1. amorphous InGaZnO4 with 6.9 OH per nm², reaction O-H* + InCp → O-In* + CpH (first ligand exchange), 1.16 nm² cell: r2SCAN+rVV10 (remark: not checked against measurements; one patch of a glass that a learned potential made) reaction energy (from the separated reactants to the separated products) -0.23 eV, reaction energy (from the separated reactants to the adsorbed products, before desorption) -0.80 eV, desorption energy of the gaseous product 0.57 eV
2. O diffusing outward at the Ru/Si-terminated (110) surface of RuSi in the CsCl structure, the most weakly bound atom of an adsorbed layer of 9.6 O atoms/nm² (7 per cell), with the others left on the surface, from its most stable site 2.15 to 4.3 Å deep to that up to 2.15 Å deep: BEEF-vdW on rescaled rev-vdW-DF2 geometries (remark: not checked against measurements; the layer reconstructs the surface, and other reconstructions may be lower; a whole plane shifted sideways, so it may depend on the slab's size; the saddle leads to a state with another adatom moved; not the effective barrier, as the route passes a lower minimum that would trap the atom) energy of the saddle point relative to the starting site (without zero-point energy) 0.56 eV